Within DFT-HSE06, the RuSbTe(001) surface (space group P21, #4) (top layer Te, then Sb, from the bulk band edges) is found to have an ionization energy of 4.92 eV.